DFT results

RhW(110) surface (P4/mmm, no. 123), d_slab = 9.7 Å | r2SCAN+rVV10 | vacuum work function 4.68 eV
SnPt4(001) surface (Imma, no. 74), d_slab = 14.7 Å | r2SCAN+SOC | vacuum work function 5.05 eV